Simulation summary

(2×1)-reconstructed Si(100) surface with one H per dimer atom, to which 1.7 HCl per nm² are then added, recoil ejection of SiH2 from the surface, kick along the outward normal to the group SiH2 as a whole, which has 2 Si-Si bonds to the surface and whose Si lies 1.82 Å below the highest atom, 1.18 nm² cell at 0 K
functional: r2SCAN molecular dynamics
remark: not checked against measurements
outward translational energy of desorbed SiH2 (estimated, 6.457 eV recoil): 0.00 eV
outward translational energy of desorbed SiH2 (estimated, 7.474 eV recoil): 1.47 eV